Calculated properties

PET-OMat-S (machine-learned potential) run on In6N2P3Sb (Pm), +0.5% biaxial strain in the (010) plane finished: energy relative to the unstrained cell = 0.470 meV/atom, mean in-plane stress, positive in tension = 0.616 GPa
GGA-PBEsol run on LiCaGe (P63/mmc, no. 194) finished: bulk modulus = 41 GPa
HSE06+D3 run on CS2 (P42/mnm) finished: density = 1.359 g/cm³, mean distance to the nearest neighbour = 1.541 Å, lattice constant a = 5.443 Å, lattice constant c = 6.282 Å, mean distance from the S site to its first shell of neighbours = 1.541 Å [experiment: CS2 (phase not stated): density = 1.5539 g/cm³ (157.5 K)]
rev-vdW-DF2 run on ordered SnTe0.25S1.75 (R3m, no. 160) finished: energy of formation = -0.2 eV per atom